First-principles data

Q: What does PET-OMat-S (machine-learned potential) give for intermetallic Pt7Zn [Fm-3m, #225]?
A: The G_Hill is 52.00 GPa, the Young's modulus (Voigt–Reuss–Hill average) is 144.3 GPa, the elastic tensor component C11 is 257.8 GPa, the elastic tensor component C12 is 192.6 GPa, the elastic tensor component C44 is 71.16 GPa and the ν_H is 0.388.